Calculated properties

TaPt3Se8 [P-3m1]
functional: HISS
DOS within ~0.4 eV of E<sub>F</sub>: 0.143 states/eV per atom

RhZr<sub>6</sub>Sb<sub>2</sub> [P31m], antimony-site lead, 1 of 6 replaced
functional: r2SCAN+SOC
DOS within ~0.4 eV of E<sub>F</sub>: 0.803 states/eV per atom